Simulation summary

Crystal & Space group & Case & Theory & Remark & Result \\
\hline
BeAs$_2$ & #14 & electron carriers & HSE06 + spin-orbit coupling & - & Seebeck coefficient at 600 K (doping 1e+18 per cm³) -632 μV/K; Seebeck coefficient at 600 K (doping 1e+19 per cm³) -434 μV/K; Seebeck coefficient at 600 K (doping 1e+20 per cm³) -239 μV/K; Seebeck coefficient at 600 K (doping 1e+21 per cm³) -62 μV/K \\
B$_2$O$_3$-II & - & hole carriers & r2SCAN + spin-orbit coupling & - & Seebeck coefficient at 600 K (doping 1e+18 per cm³) 833 μV/K; Seebeck coefficient at 600 K (doping 1e+19 per cm³) 635 μV/K; Seebeck coefficient at 600 K (doping 1e+20 per cm³) 437 μV/K; Seebeck coefficient at 600 K (doping 1e+21 per cm³) 242 μV/K \\
low-temperature argyrodite Li$_6$AsS$_5$I & - & hole carriers & r2SCAN + spin-orbit coupling & - & Seebeck coefficient at 600 K (doping 1e+18 per cm³) 689 μV/K; Seebeck coefficient at 600 K (doping 1e+19 per cm³) 491 μV/K; Seebeck coefficient at 600 K (doping 1e+20 per cm³) 296 μV/K; Seebeck coefficient at 600 K (doping 1e+21 per cm³) 119 μV/K \\
Sr$_2$MgBi$_2$ & #36 & electron carriers & HSE06 + spin-orbit coupling & - & Seebeck coefficient at 600 K (doping 1e+18 per cm³) -373 μV/K; Seebeck coefficient at 600 K (doping 1e+19 per cm³) -220 μV/K; Seebeck coefficient at 600 K (doping 1e+20 per cm³) -97 μV/K \\
wolframite-type GaTaO$_4$ & #13 & hole carriers & HSE06 + spin-orbit coupling & - & Seebeck coefficient at 600 K (doping 1e+18 per cm³) 838 μV/K; Seebeck coefficient at 600 K (doping 1e+19 per cm³) 640 μV/K; Seebeck coefficient at 600 K (doping 1e+20 per cm³) 442 μV/K; Seebeck coefficient at 600 K (doping 1e+21 per cm³) 249 μV/K \\
γ-Ca$_2$GeO$_4$ & - & electron carriers & r2SCAN + spin-orbit coupling & - & Seebeck coefficient at 600 K (doping 1e+18 per cm³) -486 μV/K; Seebeck coefficient at 600 K (doping 1e+19 per cm³) -291 μV/K; Seebeck coefficient at 600 K (doping 1e+20 per cm³) -120 μV/K \\
NaBeSb & #194 & hole carriers & r2SCAN + spin-orbit coupling & The undoped crystal's own electrons and holes change the coefficient by 10 μV/K or more up to 10¹⁸ per cm³ at 900 K, and the second set's often at heavier doping and lower temperature too. Those values hang on the gap, and on giving electrons and holes the same relaxation time. r2SCAN usually makes a gap too narrow. HSE06 gives these bands a gap of 1.28 eV & Seebeck coefficient at 600 K (doping 1e+18 per cm³) 520 μV/K; Seebeck coefficient at 600 K (doping 1e+19 per cm³) 324 μV/K; Seebeck coefficient at 600 K (doping 1e+20 per cm³) 151 μV/K; Seebeck coefficient at 600 K (doping 1e+21 per cm³) 58 μV/K \\
HfZr$_2$Pd$_4$As$_4$ & #6 & electron carriers & HSE06 + spin-orbit coupling & - & Seebeck coefficient at 600 K (doping 1e+18 per cm³) -2 μV/K; Seebeck coefficient at 600 K (doping 1e+19 per cm³) -3 μV/K; Seebeck coefficient at 600 K (doping 1e+20 per cm³) -8 μV/K; Seebeck coefficient at 600 K (doping 1e+21 per cm³) -26 μV/K \\
Hf3ZrO8 & P1 & electrons & HSE06 + spin-orbit coupling & - & Seebeck coefficient at 600 K (doping 1e+18 per cm³) -760 μV/K; Seebeck coefficient at 600 K (doping 1e+19 per cm³) -561 μV/K; Seebeck coefficient at 600 K (doping 1e+20 per cm³) -365 μV/K; Seebeck coefficient at 600 K (doping 1e+21 per cm³) -183 μV/K \\
ScGeF7 & P21/m & holes & HSE06 + spin-orbit coupling & The holes are so heavy that they may hop rather than move in bands, which the calculation assumes & Seebeck coefficient at 600 K (doping 1e+18 per cm³) 810 μV/K; Seebeck coefficient at 600 K (doping 1e+19 per cm³) 611 μV/K; Seebeck coefficient at 600 K (doping 1e+20 per cm³) 414 μV/K; Seebeck coefficient at 600 K (doping 1e+21 per cm³) 223 μV/K \\
Ba$_2$TeSe & #59 & hole carriers & r2SCAN + spin-orbit coupling & - & Seebeck coefficient at 600 K (doping 1e+18 per cm³) 613 μV/K; Seebeck coefficient at 600 K (doping 1e+19 per cm³) 417 μV/K; Seebeck coefficient at 600 K (doping 1e+20 per cm³) 236 μV/K; Seebeck coefficient at 600 K (doping 1e+21 per cm³) 94 μV/K \\
LaY$_2$TaO$_7$ & #63 & hole carriers & HSE06 + spin-orbit coupling & - & Seebeck coefficient at 600 K (doping 1e+18 per cm³) 673 μV/K; Seebeck coefficient at 600 K (doping 1e+19 per cm³) 475 μV/K; Seebeck coefficient at 600 K (doping 1e+20 per cm³) 281 μV/K; Seebeck coefficient at 600 K (doping 1e+21 per cm³) 118 μV/K \\